With MACE-MPA-0 (machine-learned potential), we obtain for Ni$_{4}$GeSi$_{3}$ [Cmc2$_{1}$] a bulk modulus B of 156 GPa.
Calculations on In5P3As2 [R-3m] with SevenNet-0 (machine-learned potential) yield a bulk modulus B of 74 GPa.